Task: estimate the r²SCAN result for Hf2TiNi2Pd2As4 (space group Pm).
Answer: single-crystal elastic constant C11 205 GPa, single-crystal elastic constant C12 106 GPa, single-crystal elastic constant C13 91.2 GPa, single-crystal elastic constant C22 221 GPa, single-crystal elastic constant C23 110 GPa and single-crystal elastic constant C33 255 GPa